When the complex formed by an interstitial H atom and F at the O position in monoclinic HfO$_2$ (O site surrounded by 3 Hf atoms averaging 2.08 Å away, m$_{tot}$(q = +1) = 1 μB, m$_{tot}$(q = 0) = 0 μB, q = 0 not in its ground-state configuration) is calculated with HSE06 (remark: one charge is never the lowest (negative U)), the generalised configuration coordinate offset ΔQ between the +1 and 0 charge states is 2.17 amu^½ Å and the ΔR$_{max}$ between charge states +1 and 0 is 0.12 Å.